First-principles data

1. beta-Gd2B4O9, (100) surface, outermost layer O, subsurface half a plane of B, O, Gd, O and 3 O, from the bulk band edges: HSE06 ionization potential 7.33 eV
2. B2 RhHo, (100) surface, outermost layer Rh, subsurface Ho: r2SCAN work function 4.05 eV
3. Sr4MgFe3O12 [Im-3m], (100) surface, ending in MgFe3O8 over O: r2SCAN work function 6.31 eV
4. VAlInF6 [#149], (11-20) surface, outermost layer F, subsurface F: r2SCAN+U calculated gap at face 2.01 eV
5. In2AuPdBa [#129], (100) surface, outermost layer In2AuPdBa, subsurface In2AuPdBa: r2SCAN work function 3.50 eV
6. Ir3Si4 [#62], dilute As solute: r2SCAN (remark: it replaces Si) heat of solution at saturation 0.99 eV, change of volume 3.5 Å³ per solute atom
7. Sr4SnO6 [R-3c], (02-21) surface, ending in O (out of Sr2O2) over O and Sr, from the bulk band edges: r2SCAN electron affinity 1.57 eV
8. ordered Zr0.25Ti0.75N [#221], dilute Si solute: r2SCAN (remark: it replaces Zr) heat of solution at saturation 1.47 eV, change of volume -11.2 Å³ per solute atom
9. BiSb3Se6 [#11], substitutional tellurium on the antimony site (Te_Sb), Wyck. 2e, frac. coords [0.35, 0.25, 0.93]: DD-RSH-CAM transition level above valence band (+1/-1) 0.51 eV, transition level below conduction band (+1/-1) 0.25 eV
10. CuCd2GaTe4 [I-42m], (001) surface, ending in half a plane of Cd over 2 Te, from the bulk band edges: r2SCAN+rVV10 ionization potential 4.74 eV
11. BiNb5 [#65], (130) surface, outermost layer half a plane of Nb, subsurface Nb and Nb2Bi: r2SCAN surface energy 1.79 J/m²
12. BeCdTe2 [#122], substitutional lithium on the beryllium site (Li_Be): r2SCAN+rVV10 with HSE06 band edges unpaired electrons (charge 0) 1, unpaired electrons (charge -1) 0.00
13. ordered BaTe0.25Se0.5S0.25 [#74], (110) surface, outermost layer Ba4TeSe2S, subsurface Ba4TeSe2S, from the bulk band edges: HSE06 electron affinity 2.24 eV
14. Al5Ir6Mn [#65], (010) surface, outermost layer Ir2Al2, subsurface MnIr2Al: r2SCAN moment within spheres of topmost atoms (Mn) 3.54 μB
15. CoCaSrF7 [#62], (100) surface, outermost layer F, subsurface CaF4: r2SCAN+U calculated gap at face 2.11 eV
16. CoTiSi [#62], dilute substitutional boron on the silicon site (B_Si): r2SCAN heat of solution at saturation 0.99 eV, change of volume -7.8 Å³ per solute atom